V2RuSi2 [P4/mbm] by DFT-r2SCAN => density 6.653 g cm⁻³, average nearest-neighbor distance 2.404 angstrom, a 6.303 angstrom, cell length c 3.255 angstrom, mean bond length at the V site for 15-fold coordination 2.826 angstrom
PtAlIn$_3$Ga [I2$_1$2$_1$2$_1$, orthorhombic] by DFT-r2SCAN => density 8.112 g cm⁻³, average nearest-neighbor distance 2.686 angstrom, a 6.331 angstrom, lattice parameter b 6.356 angstrom, cell length c 12.95 angstrom, mean bond length at the Al site for 10-fold coordination 3.010 angstrom
LiBaBiICl5 [P1] by DFT-PBEsol => density 3.963 g cm⁻³, average nearest-neighbor distance 2.646 angstrom, a 6.642 angstrom, lattice parameter b 6.808 angstrom, cell length c 6.917 angstrom, mean bond length at the Cl site for 3-fold coordination 2.763 angstrom
CaLaPtSi [Pm, monoclinic] by DFT-PBEsol => density 6.885 g cm⁻³, average nearest-neighbor distance 2.716 angstrom, a 5.585 angstrom, lattice parameter b 4.301 angstrom, cell length c 8.322 angstrom, β (conventional cell) 104.0 °